HISS gives interstitial H near the interface of SiO2 on relaxed Si0.25Ge0.75(001) (interface 2, 1.8 Å into the Si0.25Ge0.75, charge-dependent bonding: 1 Ge + 1 Si (q = +1), 1 Si (q = -1)) (remark: one site in one model; the same calculation in HSE06 missed its lab check) a defect transition level (+1/-1) above EV of Si0.25Ge0.75 of 0.38 eV.